DFT results

PBE0+SOC predicts that CaCs₂H₂F₂ in I4/mmm, tetragonal (2 GPa) (remark: without LO-TO splitting) has a highest zone-center phonon of 998 cm-1.
GGA-PBEsol predicts that Ni2In2Sb in P-3m1 has a formation energy of -0.11 eV/atom.
r²SCAN predicts that La2ZrNbGe2 in Immm (remark: without LO-TO splitting) has a highest zone-center phonon of 214 cm-1.
GGA-PBEsol gives CdNa₂OTe in P4/mmm, tetragonal (remark: without LO-TO splitting) a highest zone-center phonon of 376 cm-1.
MACE-MPA-0 (machine-learned potential) gives Ce2Ru2Zn in Immm a formation energy of -0.37 eV/atom.
GGA-PBEsol predicts that ZnMg₃O₄ in C2/m, monoclinic (4.5 GPa) (remark: without LO-TO splitting) has a highest zone-center phonon of 567 cm-1.
PET-MAD-S 1.6 (machine-learned potential) gives Tl₂YLaTe₂S₂ in P2/m, monoclinic an elastic Debye temperature of 184.7 K.
r²SCAN gives LiAu in P2₁3, cubic (using the AuZn cell parameters) a mean distance to the nearest neighbour of 2.628 Å and a mean distance from the Li site to its 7 nearest neighbours of 2.693 Å.